Simulation summary

Task: estimate the HSE06 result for N on Se's site next to Nb on W's site in 2H-WSe2 in P63/mmc (2H polytype, at the measured lattice, charge -1, Cs symmetry).
Answer: mean distance from N to 2 W neighbours (for the defect's N) 1.989 Å